r2SCAN run on BeMo2O4 [Fd-3m] finished: lattice mismatch strain on Fe(001) (best symmetry-preserving match) = 0.2 %, minimum matching area on Fe(001) within 2% lattice mismatch = 33 Å², ε_misfit for the best simple lattice match to Fe(001) without symmetry breaking = 0.2 %, misfit strain for the best simple lattice match to Fe(001) = 0.2 %
r2SCAN run on La2CuNiO5 [P4/mmm] finished: lattice mismatch strain on Fe(001) (best symmetry-preserving match) = 3.2 %, minimum matching area on Fe(001) within 2% lattice mismatch = 148 Å², ε_misfit for the best simple lattice match to Fe(001) without symmetry breaking = 3.2 %, misfit strain for the best simple lattice match to Fe(001) = 3.2 %